Calculated properties

* ordered In$_{0.5}$Ga$_{0.5}$AlO$_{3}$ in Cm, #8, -3% uniaxial strain along [100]: DFT (PBE) energy relative to the unstrained cell 1.561 meV/atom, uniaxial stress, positive in tension -1.089 GPa
* GaAlO$_{3}$ in P2$_{1}$, #4, +1.5% uniaxial strain along [100]: DFT (PBE) energy relative to the unstrained cell 0.866 meV/atom, uniaxial stress, positive in tension 1.279 GPa
* Pb$_{9}$TiO$_{11}$ in P4, #75, -2.25% biaxial strain in the (001) plane, other dimensions held: PET-OMat-S+D3(BJ) (machine-learned potential) energy relative to the unstrained cell 8.890 meV/atom, mean in-plane stress, positive in tension -3.661 GPa
* ordered Cd$_{0.5}$Zn$_{0.5}$WO$_{4}$ in P2, #3, -1.5% biaxial strain in the (100) plane: PET-OMat-S (machine-learned potential) energy relative to the unstrained cell 3.455 meV/atom, mean in-plane stress, positive in tension -2.969 GPa
* Na$_{2}$PdC$_{2}$ in P-3m1, #164, -2% biaxial strain in the (0001) plane: DFT (PBE) energy relative to the unstrained cell 4.172 meV/atom, mean in-plane stress, positive in tension -1.419 GPa
* Te in Pm-3m, -1.2% biaxial strain in the (001) plane: DFT-LDA (remark: doubtful: it includes the strain energy of another functional's geometry) energy relative to the unstrained cell -5.676 meV/atom
* HfZr$_{2}$NbO$_{8}$ in P-4m2, #115, +3% uniaxial strain along [100], other dimensions held: DFT (PBEsol) energy relative to the unstrained cell 10.92 meV/atom, uniaxial stress, positive in tension 10.96 GPa
* Pb$_{2}$Cd$_{2}$SnTe$_{5}$ in R3m, #160, +1.5% biaxial strain in the (0001) plane: DFT (r2SCAN) energy relative to the unstrained cell 2.897 meV/atom, mean in-plane stress, positive in tension 1.030 GPa